At the DFT-r2SCAN level, LaCuOS (lanthanum copper oxysulfide) (space group P4/nmm) (remark: without LO-TO splitting) shows a top zone-centre optical mode of 469 1/cm. At the HSE06 + SOC level, BaSrMgSb2 (space group Cmc21) shows a carrier concentration n = p in the undoped material at 600 K of 5e+15 cm⁻³ and a carrier concentration n = p in the undoped material at 900 K of 1.7e+17 cm⁻³. At the r2SCAN+rVV10 and r2SCAN level, Ba3YInS6 (space group R-3c) shows a centre of the most intense infrared absorption band of 180 1/cm, an infrared intensity IIR of the strongest IR-active phonon of 1629 km/mol, a total IR intensity of 4798 km/mol and a highest infrared-active longitudinal optical mode frequency of 313 1/cm. At the r2SCAN+rVV10 level, AgCuAl2Te4 (space group I-4) shows a specific heat c at T = 300 K of 0.257 kJ/(kg K). According to DFT-r2SCAN, LaTaO4 (lanthanum tantalate) (space group C2/c) has an energy above the ground-state hull of 0.0 meV/atom, a cohesive energy of 7.39 eV atom⁻¹, a mass per unit volume of 7.69 g/cm^3 and a formation energy per atom including spin-orbit coupling of -3.515 eV atom⁻¹. According to r2SCAN+rVV10 and r2SCAN, BaSn3S4 (space group Pm) has a conduction-band Fröhlich electron–phonon coupling constant of 0.935, an Eb (electron polaron) of 25 meV, a polaronic electron mass of 0.40 m_0, a Fröhlich electron-phonon coupling parameter for holes of 1.03, an E_bind of the hole polaron of 28 meV and a polaronic hole mass of 0.53 m_0. According to r2SCAN+U+rVV10, WCl3 (tungsten(III) chloride) (space group P1) has a W rms displacement from equilibrium along a, ⟨u_a²⟩^(1/2), at 298 K of 0.116 angstrom, an rms displacement of W along the b axis at 298 K of 0.110 angstrom, a W c-axis RMS displacement at 298 K of 0.110 angstrom, a Cl rms displacement from equilibrium along a, ⟨u_a²⟩^(1/2), at 298 K of 0.144 angstrom, an rms displacement of Cl along the b axis at 298 K of 0.135 angstrom and a Cl c-axis RMS displacement at 298 K of 0.136 angstrom. At the DFT-r2SCAN level, Hf2S (space group P63/mmc) shows an electrical resistivity at 300 K of 44.0 uOhm cm.